Calculated properties

formula & system & method & remark & result \\
\hline
amorphous In-Zn oxide (In:Zn = 1:1) & In atom (with a share of the trapped electrons; neighbours O at 2.16, 2.21 and 2.26 Å; nearest metal Zn at 2.74 Å; 2.02 Å from the defect) at an O vacancy (charge 0; the missing O was bonded to 3 In and 1 Zn; nearest metals Zn at 1.8 Å, In at 2.0 Å, In at 2.5 Å, In at 2.7 Å and Zn at 2.8 Å) & LAK ΔSCF on r2SCAN geometries & not checked against measurements; a learned potential made the glass & core-level In 3d binding-energy shift (relative to its element's mean in the defect-free film) -0.33 eV \\
layered hexagonal phase of GaN containing magnesium at 12.5% and hafnium at 12.5% of the cation sites, constrained to stay flat & 0 GPa, Ga₃₆Mg₆Hf₆N₄₈ quasirandom supercell, single configuration & r2SCAN+rVV10 & - & volume per cation site 23.01 Å³; c/a ratio 1.361 \\